Simulation summary

Within HSE06, Rb2BaCd2O4 [C2/m] is found to have an average distance from the Rb site to its 5 nearest neighbors of 2.959 Å.